Formula  Space group  Case  Theory  Result
Fe1 Li1 O6 Sn2  R3  -  LDA+SOC  largest spin moment on one atom 3.907 μB; largest orbital moment on one atom, in size 0.020 μB
Y2HfGa2  P4/mbm  (100) surface, 18.2 Å film  r2SCAN meta-GGA  surface energy 1.74 J/m2
Mn1 Ta2 W1  P4/mmm  (110) slab, slab thickness = 4.4 Å  PBEsol+DMFT  largest lasting moment of a d shell in the paramagnet 1.048 μB; largest instantaneous moment of a d shell 2.238 μB; mass enhancement of the quasiparticles 1.478
Ca1 Co1 H6 Li1  F-43m  -  MACE-MPA-0+D3(BJ) (machine-learned potential)  bulk modulus 53 GPa
Mg1 Ni2 Ta1  P4/mmm  -  DFT (PBEsol)  lowest optical phonon at the zone centre (negative if imaginary) 145.5 cm⁻¹
BaAg2AlSe4  I222  -  r2SCAN meta-GGA  formation energy -1.01 eV/atom
PdSnSe2  -  (11-20) film, about 8 Å thick (on the ordered crystal's own axes), with Pb for the outermost Sn  DFT (PBEsol)  work function 4.29 eV
As1 Mn2 P1  Pmn21  (100) slab, slab thickness = 9.7 Å  PBEsol+DMFT  largest lasting moment of a d shell in the paramagnet 2.925 μB; largest instantaneous moment of a d shell 3.217 μB